Within r²SCAN+rVV10, Sc3GeSe2 in C2/m is found to have a shear modulus of 58 GPa and a Young's modulus of 141 GPa.
Au2Bi3Sb in R-3 was studied in r²SCAN+rVV10, where its density equals 11.68 g/cm³, its energy above competing phases equals 10 meV/atom, its cohesive energy equals 3.02 eV/atom and its states at Fermi level equals 0.44 per eV per atom.
La8Ge3Te4S in R-3m was studied in r²SCAN+rVV10, where its shear modulus equals 36 GPa and its Young's modulus equals 89 GPa.
Hg4MnTe4S in I-4 was studied in HSE06, where its calculated band gap equals 0.7 eV.